* Cr1 Hf1 N1 [P4/nmm], uniaxial [001] strain of +2%: r2SCAN average volume per atom 12.0 Å^3/atom
* Mg1 O4 Sr1 [C2], +1.5% (100) biaxial strain: r2SCAN average volume per atom 12.5 Å^3/atom